When LiMg7 (P-6m2) (+1% biaxial strain in the (0001) plane) is calculated with MEAM (force field), the volume is 23.1 Å³/atom.